DFT results

DFT-HSE06 predicts that orthorhombic YCuMnTe₃ (space group #63) (remark: doubtful) has a calculated band gap of 0.42 eV. PBEsol+DMFT gives the (110) facet of tetragonal praseodymium chromate(V) (space group #141) (film thickness 5.1 Å) (remark: 4f levels left out) a calculated band gap of 0.00 eV.